crystal, case, functional, remark, result
"AbC AcB-stacked SnSSe on ZrS2, with SnSSe ordered S-Sn-Se from the bottom", "sites lettered from the bottom, anions in capitals, strained to a common lattice", LDA, not checked against measurements, E_VBM − E_vac (top side) -5.985 eV; CBM vs. vacuum (top surface) -5.244 eV
an NbOI2-type monolayer of HfOBr2, relaxed from a polar start, r2SCAN, not checked against measurements; it has no polar well, E_VBM − E_vac (top side) -7.075 eV; CBM vs. vacuum (top surface) -4.348 eV
single-layer α-In2Se3-structured Al2SSe2 with atomic planes S/Al/Se/Al/Se from the bottom up, "relaxed from a polar start, fourfold metal below and sixfold above", PBEsol with spin-orbit coupling, not checked against measurements; another form is lower than the polar one, Ev(Γ) vs. top-surface vacuum level -6.180 eV; CBM at M vs. vacuum (top surface) -5.150 eV
bilayer of GaSe-type Ga2SSe (S-Ga-Ga-Se from the bottom) on GaSe in AbbA BaaB stacking, "sites lettered from the bottom, anions in capitals, strained to a common lattice", r2SCAN+rVV10, not checked against measurements, "highest valence-band energy minus the top-side vacuum energy, at 0.14 of the way from the Γ point to the K point -5.694 eV; VBM weight on layer 1 from the bottom 62 %; VBM weight on layer 2 from the bottom 38 %; CBM at M vs. vacuum (top surface) -3.654 eV; CBM weight on layer 1 from the bottom 9 %; CBM weight on layer 2 from the bottom 91 %"